Simulation summary

| Formula | Space group | Theory | Wavelength (dip in reflectance) [nm] | Reflectance (dip in reflectance) [%] |
|---|---|---|---|---|
| La$_4$NBrCl$_4$ | C2/m | r²SCAN+rVV10 | 480 | 11 |
| Y$_2$CuAuAl$_6$ | P4mm | DFT-r2SCAN | 440 | 56 |
| PtCuZn$_2$ | P4/mmm | DFT-r2SCAN | 480 | 41 |
| Rh$_2$HfGa | Fm-3m | DFT-r2SCAN | 490 | 35 |
| CrGa4 | Im-3m | DFT-r2SCAN | 440 | 46 |
| Ti3NiIr2Al3 | P-62m | DFT-r2SCAN | 400 | 48 |
| Ac$_2$SI$_2$ | R-3m | r²SCAN+rVV10 | 400 | 8 |
| ordered Mg$_{0.5}$Zn$_{0.5}$Al | I-4m2 | DFT-r2SCAN | 740 | 78 |
| BaIr2Sn2 | I4/mmm | DFT-r2SCAN | 630 | 42 |
| Sc$_4$Co | I4$_1$/amd | DFT-r2SCAN | 670 | 49 |
| FrInTe | Cmcm | r²SCAN+rVV10 | 660 | 20 |
| YAgPb | P-62m | DFT-r2SCAN | 670 | 49 |
| LaMg$_8$Ag$_4$ | I4/mmm | DFT-r2SCAN | 450 | 58 |
| Cu$_6$GaO$_8$ | Fm-3m | DFT-r2SCAN | 610 | 16 |
| Y$_3$Al | P6$_3$/mmc | DFT-r2SCAN | 390 | 45 |
| ZnGa$_{12}$Al$_6$ | R-3 | DFT-r2SCAN | 420 | 76 |
| CaAuAl | P-62m | DFT-r2SCAN | 610 | 48 |
| BaPt$_2$Cu | R-3m | DFT-r2SCAN | 530 | 42 |
| Ba2Au4Zn3Bi | P-4m2 | DFT-r2SCAN | 500 | 61 |
| Ru$_5$AlSi$_4$ | P4/mmm | DFT-r2SCAN | 690 | 31 |
| ordered SrSn$_{1.5}$Ge$_{0.5}$ | Pmm2 | DFT-r2SCAN | 680 | 39 |
| LaCuGaAl | R3m | DFT-r2SCAN | 740 | 44 |
| ordered Hf$_{0.25}$Zr$_{0.75}$ | Pmm2 | DFT-r2SCAN | 740 | 59 |
| Zr$_3$RuGa$_3$Ge$_2$ | P-62m | DFT-r2SCAN | 480 | 47 |
| A15 Ta$_3$Au | - | DFT-r2SCAN | 410 | 55 |
| MgNi$_3$Si$_2$ | P6/mmm | DFT-r2SCAN | 750 | 57 |
| Hf$_6$BBi$_2$ | P-62m | DFT-r2SCAN | 420 | 39 |
| La$_4$ScTe$_5$ | R-3m | r²SCAN+rVV10 | 480 | 12 |
| LaPtGe$_3$ | I4mm | DFT-r2SCAN | 460 | 53 |
| La4AgIn3 | P4/mmm | DFT-r2SCAN | 700 | 57 |
| Y$_6$As$_2$PSe$_3$ | C2/m | DFT-r2SCAN | 660 | 6 |
| Ca$_4$Zn$_3$Al | R-3m | DFT-r2SCAN | 630 | 47 |